Computed values

Formula & Symmetry & System & Functional & Result \\
\hline
gamma-tantalum oxide nitride & - & - & r2SCAN & lattice thermal conductivity along the most conductive direction at 300 K (r2SCAN) 12.30 W/(m K) \\
C2A & Ima2, no. 46 & - & r2SCAN & lattice thermal conductivity along the most conductive direction at 300 K (r2SCAN) 6.24 W/(m K) \\
yttrium tungstate & P$\bar{1}$, no. 2 & temperature: 300 & r2SCAN & lattice thermal conductivity along the most conductive direction at 300 K (r2SCAN) 1.61 W/(m K); r2SCAN-BTE orientationally averaged lattice thermal conductivity at 300 K in the isotopically pure limit 1.45 W/(m K); fractional four-phonon contribution to the inverse lifetime of heat-carrying phonons at 300 K from Boltzmann transport theory at the r2SCAN level 15.9 %; Λ at κ$_{cum}$/κ$_L$ = 0.5 (r2SCAN phonon BTE, 300 K) 8.5 nm; κ$_{ph}$,a (300 K, r2SCAN BTE) 1.52 W/(m K); κ$_{lat}$,b (300 K, BTE, r2SCAN) 1.55 W/(m K) \\